First-principles data

According to LDA, CoNiMn2 (P4/mmm, No. 123) (remark: doubtful: it includes the strain energy of another functional's geometry) has an energy of mixing ΔE_mix (reference states: NiMn and CoMn, both in space group Pm-3m) of 19.03 meV/atom.